With GGA-PBEsol, we obtain for the Co_{Ni} defect (next to 4 In and 8 Ni) in InNi6Fe (space group No. 123) (dopant: Co, 16.7%) a lattice constant a of 3.589 Å, a lattice constant c of 7.159 Å, a mean distance from the doped site to its 12 nearest neighbours of 2.596 Å and a change in volume per atom of 0.007 %.